Crystal & Space group & System & Method & Remark & Result \\
\hline
CuCl surface with (110) orientation & - & reaction Cu* + PEt3(g) → Cu(PEt3)* at a top Cu atom (originally bonded to 3 Cl), periodic surface cell, 1.60 nm² in area & r2SCAN+rVV10 & not checked against measurements; the whole slab distorted, so it may not be the real surface & reaction energy of the ligand's uptake -1.82 eV \\
4H-SiC & - & Si-site Rh, 4H polytype, charge -2, spin 3/2, on the hexagonal site of Si, about C3v symmetry, nucleus: Rh with 4 C at 2.07 to 2.09 Å, part of the defect and with the most spin & DD-PBE0 on HSE06 geometries & - & net spin on the atom (in its Voronoi cell) 1.362 electrons \\
exchange reaction MoI$_4$(g) + Zn(C$_2$H$_5$)$_2$(g) → Mo(C$_2$H$_5$)I$_3$(g) + Zn(C$_2$H$_5$)I(g) & - & - & ωB97M-V//ωB97X-D3(BJ) & not checked against measurements & reaction enthalpy at 298 K -74.0 kJ/mol; Gibbs energy of reaction at 100 °C and 1 bar -78.1 kJ/mol; Gibbs energy of reaction at 200 °C and 1 bar -79.9 kJ/mol; Gibbs energy of reaction at 300 °C and 1 bar -81.9 kJ/mol; Gibbs energy of reaction at 400 °C and 1 bar -84.0 kJ/mol \\
C & Fd-3m & defect pair of a substitutional Be atom and a substitutional Si atom, charge -1, spin 1/2, about C3v symmetry, nucleus: C with 3 C at 1.51 to 1.53 Å and 1 Be at 1.61 Å, 2.51 Å from the atom with the most spin, mean of 3 alike & r2SCAN on HSE06 geometries & in a test radical the isotropic part was over 25% off the all-electron value & isotropic ¹³C hyperfine coupling a 22.5 MHz; axial ¹³C hyperfine coupling b (A∥ = a + 2b) 8.13 MHz \\
Pbcn-phase HfO$_2$ with Si and Ce substituting 3.12% and 3.12% of the cations, respectively & - & unstressed, disorder represented by a single Hf$_{30}$SiCeO$_{64}$ quasirandom cell & HSE06 on r2SCAN+rVV10 geometries & not checked against measurements & highest filled level relative to the polar Pca21 phase's (aligned at the anions) -0.26 eV; lowest empty level relative to the polar Pca21 phase's (aligned at the anions) 0.01 eV \\
monoclinic HfO2 & P21/c & Si on Hf's site next to a vacancy of O, on the O site with 3 Hf neighbours at a mean 2.08 Å, net spin 0 μB at charge 0 and 1 μB at charge -1 & HISS & one vibration describes it poorly; the host also self-traps holes; such values missed their lab check & emission width at 0 K (hole capture at charge -1) 0.39 eV \\
dissociation of [Hf(H$_3$SiO$_4$)(OH)(H$_2$O)$_5$]²⁺ into [Hf(H$_3$SiO$_4$)(OH)$_2$(H$_2$O)$_3$]⁺, H$_2$O and H⁺ in water & - & ligand, in any protonation state: silicate & ωB97M-V/SMD//B3LYP-D4 with 12 explicit outer waters & this method missed its lab check; the method's mean absolute error on like measurements is 1.6 log units & pKa at 25 °C -0.1; standard Gibbs energy of reaction at 25 °C -0.6 kJ/mol \\
reaction 1/2 [Cu(Me-amd)]2(g) + 1/2 Al(CH3)3(g) → Cu(s) + 1/2 Al(Me-amd)(CH3)2(g) + 1/2 HMe-amd(g) + 1/4 C2H4(g) & - & HMe-amd: N,N'-dimethylacetamidine, Me-amd: N,N'-dimethylacetamidinate & ωB97M-V with measured sublimation enthalpies & this method missed its lab check & reaction enthalpy at 298 K -1.09 eV \\
subsurface interstitial N under the Al-terminated Al3Ta(110) surface & - & 1.4 N atoms/nm², most stable site 2.15 to 5 Å deep & RPBE on rescaled rev-vdW-DF2 geometries & the same calculation in rev-vdW-DF2 missed its lab check on pure metals & absorption energy (N taken from gaseous NH3 minus 3/2 H2, negative if exothermic) 1.72 eV; energy relative to N on the surface 1.36 eV \\
polar Pca2_1 Hf$_{0.5}$Zr$_{0.5}$O$_2$(001) slab between the (110) faces of two tungsten electrodes shorted together & - & 8 cation planes thick, ordered alloy, bcc W strained to fit the film, abrupt single-domain model, polarization counted from cubic fluorite, with Ti in place of all the outermost cations at its top interface, at the bottom electrode & LDA on r2SCAN+rVV10 geometries & the same calculation in r2SCAN+rVV10 missed its lab check; includes any change in the interface's bonding & change in the electron barrier on polarization switching (pointing away from the electrode minus toward it) -0.43 eV \\
bare Mo(110) & - & band of the in-plane vibration of H bonded to three Mo (the higher in wavenumber of 2 such; one mode per cell) at the reacting site before the step Et* + H* → C2H6 (earlier: C2H6 dissociates at a bond to H), 1.1 nm² cell & r2SCAN+rVV10 & such values missed their lab check in r2SCAN+rVV10 & harmonic wavenumber 869 cm-1; harmonic wavenumber with D in place of H 615 cm-1 \\
added Co atom in borophosphosilicate glass, 3 B + 2 P per 14 Si & - & net charge 0, mean of per-cell minimum-energy sites & PBEsol on r2SCAN geometries & not checked against measurements; the glass is a bond-switching model & solution energy (against bulk Co) 3.19 eV; solution energy (against a free Co atom) -2.63 eV \\
GeO$_2$ (amorphous) & - & reaction Ge-O + CH3OH → Ge-OCH3 + H-O of one molecule with one Ge-O bond, for one representative 1.76 Å Ge–O bond, attacked Ge coordinated by 4 O, leaving O by 2 Ge, Ge–O–Ge angle 126° & PBE0-D3(BJ) on r2SCAN+rVV10 geometries & barely checked against measurements; a learned potential made the glass; probably about 0.2 eV too low, to judge by coupled cluster on molecules; the attacked bond doesn't fully break & transition-state energy (relative to the free gas and the empty glass) 1.07 eV; activation barrier (from the molecule's lowest state beside the bond) 1.58 eV \\
alpha-Al2O3 & R-3c & Ga on Al's site next to a vacancy of O, charge -1, spin 1/2, about C1 symmetry, nucleus: Al with 5 O at 1.87 to 2.02 Å, 2.59 Å from the atom with the most spin & DFT-HSE06 & the isotropic part lacks core polarization & isotropic ²⁷Al hyperfine coupling a 610 MHz; axial ²⁷Al hyperfine coupling b (A∥ = a + 2b) 23.5 MHz \\
H-decorated V_O near the interface between the (100) face of orthorhombic Hf$_{0.5}$Zr$_{0.5}$O$_2$ and amorphous SiO$_2$ & - & 1.9 angstroms inside the SiO$_2$ (amorphous) from interface 1 & DFT-HSE06 & one site in one model; the passivant doesn't stay bonded at the defect & net spin moment (charge state +1) 0.00 μB; length of the H atom's shortest bond, to O (charge state +1) 0.963 Å; intrinsic atomic orbital (IAO) charge of the H atom (charge state +1) 0.42 e \\
adsorbate-free monoclinic ZrO$_2$(001) surface & - & ordered monolayer of the thiol C8H18S (R-SH → RS* + H*, R = octyl, H* on a surface anion), molecules packed at 3.73 per nm², 1 to a cell & optB88-vdW on rev-vdW-DF2 geometries & not checked against measurements; the surface may rebuild to a lower form & reaction energy per molecule (from the uncoated surface and the gas, negative if favourable) -2.32 eV \\
CaTiO$_3$ perovskite with 1 Ca→K and 1 Ti→Ta substitutions per 8 formula units & - & single quasirandom supercell with P1 symmetry at zero stress, pseudocubic axes a, b, c from shortest to longest & DFT-PBEsol & not checked against measurements & lattice constant a 3.824 Å; lattice constant b 3.829 Å; lattice constant c 3.842 Å; volume per formula unit 56.25 Å³ \\
wurtzite CdSe (P63mc) with Br on 6.25% of the Se sites (1.1×10²¹ cm⁻³) & - & periodic array of neutral dopants, at the undoped r2SCAN+rVV10 lattice, no spin-orbit coupling & HSE06 on r2SCAN geometries & not checked against measurements & band velocity relative to the undoped band's (corrected for the array's band folding, at the Fermi surface) 1.01; spectral weight kept by the unfolded band (at the Fermi surface) 96 %; share of the band on Br (at the Fermi surface) 3.8 %; share of the band on the replaced atom before doping (at the Fermi surface) 3.4 % \\
amorphous In-Zn oxide (In:Zn = 2:1) & - & O atom (bonded to 1 In and 3 Zn at 1.96 to 2.12 Å) (the lower in coupling of 2 such), defect-free, quenched sample 7 & DFT-r2SCAN & such values missed their lab check; a learned potential made the glass & quadrupole coupling C_Q of ¹⁷O -3.18 MHz; field-gradient asymmetry η 0.18 \\
H/GaN(000-1) & - & reaction AlCl3(g) + H* → AlCl2* + HCl(g) (exchange with a surface group; the molecule's Cl atom bonds to the surface group's H atom, and the rest of the molecule stays on the surface) at a surface N atom, θ_H = 0.75 ML, cell area 1.05 nm² & HSE06-D3(BJ)//r2SCAN+rVV10 & not checked against measurements & adsorption energy before reaction (negative if bound) -3.85 eV; reaction energy (from the separated reactants to the separated products) -0.76 eV \\
the aqueous equilibrium [Pt(OH)4(H2O)2] + NH3 ⇌ [Pt(NH3)(OH)4(H2O)] + H2O & - & - & ωB97M-V/C-PCM//B3LYP-D4 with no outer waters & not checked against measurements, and ωB97M-V/SMD's mean absolute error on binding constants is 9.3 log units & log10 of the equilibrium constant at 25 °C 12.4 \\
Si & - & defect pair of a substitutional Zn atom and an interstitial Co atom, total magnetization (μB): 0 for q = +1, 1 for q = 0 & DFT-r2SCAN & the spin is unsure; may be a broken-symmetry spin state; one charge would lose its carrier to a band; from an extrapolated curve; such values missed their lab check & relaxation energy (charge +1, from the geometry of charge 0) 0.03 eV; Huang Rhys factor (charge +1, from the geometry of charge 0) 2.0 \\
SiCl$_2$N(CH$_3$)$_2$* dissociation into SiClN(CH$_3$)$_2$* + Cl* on ScSi(010) (Sc/Si termination, c < a < b setting) & - & - & optB88-vdW//rev-vdW-DF2 & the same calculation in rev-vdW-DF2 missed its lab check; the saddle has no imaginary mode on a rigid slab & activation barrier from the adsorbed reactant 0.00 eV \\
gallium zinc oxide (amorphous, 1 Ga per 1 Zn) & - & O atom (bonded to 2 Ga and 1 Zn; 2.32 Å from the defect) at an O vacancy holding one H (charge -1; as H on metal; the missing O was bonded to 1 Ga and 3 Zn; nearest metals Zn at 1.7 Å, Ga at 1.7 Å, Zn at 1.8 Å, Zn at 2.1 Å and Zn at 3.7 Å) & LAK on r2SCAN geometries & such values missed their lab check; a learned potential made the glass; it may ionize in a larger cell; metals trap two of the electrons & quadrupole coupling C_Q of ¹⁷O 5.02 MHz \\